Computed values

| Crystal | Case | Theory | Remark | Result |
|---|---|---|---|---|
| reaction Ir(CH2CHCHCH2)(Cp)* → Ir(cyclo[CCHCHCHCH])(CH2CHCHCH2)* + H* on Ir(111) precovered with 7.4 O per nm² | 1.61 nm² surface supercell | rev-vdW-DF2 | this method missed its lab check on clean surfaces' barriers; any barrier to entering the layer is left out | transition-state energy relative to the gas-phase reactant -0.70 eV |
| reaction SiH3N(CH3)2* → SiH2N(CH3)2* + H* on Si-terminated PtSi(011) (axes b < a < c) precovered with 3.8 CH3 per nm² | 1.58 nm² surface supercell | optB88-vdW//rev-vdW-DF2 | the same calculation in rev-vdW-DF2 missed its lab check on clean surfaces' barriers; any barrier to entering the layer is left out | transition-state energy relative to the gas-phase reactant -0.62 eV |
| reaction TiCpCl3* → TiCpCl2* + Cl* on Al-terminated Al3Ti(110) precovered with 2.9 CH3CH(CH2)CH3 per nm² | 1.4 nm² surface supercell | optB88-vdW//rev-vdW-DF2 | the same calculation in rev-vdW-DF2 missed its lab check on clean surfaces' barriers; the layer rearranges into a higher form than its reference, and a lower one may exist; the search may have missed a lower arrangement of the layer; any barrier to entering the layer is left out | transition-state energy relative to the gas-phase reactant -0.67 eV |
| dissociation of adsorbed CH3CH2I into adsorbed CH2CH2I and H on F-precovered Mo(110) (10.7 F atoms per nm²) | 1.12 nm² surface supercell | optB88-vdW//rev-vdW-DF2 | the same calculation in rev-vdW-DF2 missed its lab check on clean surfaces' barriers; the layer has a lower arrangement that the search missed; the barrier may be too high, as the path starts above the reactants' lowest state; the layer rearranges into a higher form than its reference, and a lower one may exist; any barrier to entering the layer is left out | transition-state energy relative to the gas-phase reactant -0.02 eV |
| iodine loss from adsorbed SiI3CH3 (SiI3CH3* → SiI2CH3* + I*) on the Si/Ti-terminated C54-TiSi2(131) slab with bulk axes a < b < c | - | optB88-vdW//rev-vdW-DF2 | the same calculation in rev-vdW-DF2 missed its lab check; it probably has a faster way to split; further bonds break past the saddle | transition-state energy relative to the gas-phase reactant -2.72 eV |
| reaction Ru(C6H6)(tmm)* → Ru(CH2C(CH)CH2)(C6H6)* + H* on Ru(0001) precovered with 10.1 H per nm² | 1.59 nm² cell, tmm: trimethylenemethane | optB88-vdW//rev-vdW-DF2 | the same calculation in rev-vdW-DF2 missed its lab check on clean surfaces' barriers; the search may have missed a lower arrangement of the layer; any barrier to entering the layer is left out | transition-state energy relative to the gas-phase reactant -0.78 eV |
| H2* → 2 H* on the (112) facet of tetragonal WSi2, Si-terminated and precovered with 9.6 N per nm² | 1.24 nm² surface supercell | r2SCAN+rVV10//rev-vdW-DF2 | the same calculation in rev-vdW-DF2 missed its lab check on clean surfaces' barriers; the layer has a lower arrangement that the search missed; the surface itself rearranges; counts from the reactant's rearranged layer; the top may be too high, as its layer is in a higher form than the reactant's; may include a further rebuilding of the surface | transition-state energy relative to the gas-phase reactant 1.10 eV; ETS(covered) − ETS(clean), both relative to the gas phase 0.55 eV |
| I loss from SiH2I2* to give SiH2I* and I* on the Si-terminated (112) facet of tetragonal-phase MoSi2 already carrying 8.1 Cl adatoms per nm² | 1.24 nm² surface supercell | RPBE//rev-vdW-DF2 | the layer has a lower arrangement that the search missed; the surface itself rearranges; the layer rearranges into a higher form than its reference, and a lower one may exist; may include a further rebuilding of the surface; the barrier may be too low, as DFT didn't follow the whole path | transition-state energy relative to the gas-phase reactant 3.10 eV |
| Ni(CH2CHCH2)2* dissociation into Ni(CH2CHCH2)(CH2CHCH)* and H* on Si-terminated NiSi2(111) with 5.2 preadsorbed I atoms per nm² | 1.15 nm² surface supercell | RPBE//rev-vdW-DF2 | - | transition-state energy relative to the gas-phase reactant 1.55 eV; ETS(covered) − ETS(clean), both relative to the gas phase 1.66 eV |
| reaction Ru(C6H6)(chd)* → Ru(cyclo[CCHCHCHCHCH])(chd)* + H* on Al-terminated RuAl(100) precovered with 22.3 Ru per nm² | 1.61 nm² cell, chd: 1,3-cyclohexadiene | RPBE//rev-vdW-DF2 | the barrier may be far too high, as the path may not begin at the reactant's lowest pose; the program warned about an electronic state; the search may have missed a lower arrangement of the layer; a lower path, on which other bonds change too, may exist; the barrier may be too low, as DFT didn't follow the whole path | transition-state energy relative to the gas-phase reactant -2.51 eV |
| loss of one H from adsorbed SiH3N(C(CH3)(NCH(CH3)2))(CH(CH3)2) to adsorbed SiH2N(C(CH3)(NCH(CH3)2))(CH(CH3)2) plus adsorbed H on Ni/Si-terminated NiSi(010) in the b < a < c setting | - | r2SCAN+rVV10//rev-vdW-DF2 | the same calculation in rev-vdW-DF2 missed its lab check | transition-state energy relative to the gas-phase reactant -2.65 eV |
| elementary step SiH2Cl2* → SiH2Cl* + Cl* on the Co/Si-terminated CoSi(100) surface precovered by 3.2 Me-amd nm⁻² | 1.56 nm² cell, Me-amd: N,N'-dimethylacetamidinate | optB88-vdW//rev-vdW-DF2 | the same calculation in rev-vdW-DF2 missed its lab check on clean surfaces' barriers; the layer has a lower arrangement that the search missed; any barrier to entering the layer is left out | transition-state energy relative to the gas-phase reactant -0.13 eV |